We ran the study of a defect (r2SCAN, against HSE06's band edges) on Vac_Cu in orthorhombic Mg3CuYS5 [Pnnm] and found that its defect's formation energy in mid-gap, under the growth that favours it is -0.33 eV. When trigonal InZn2AsTe2 [P3m1] is calculated with r2SCAN+rVV10, the calculated least direct gap is 0.88 eV.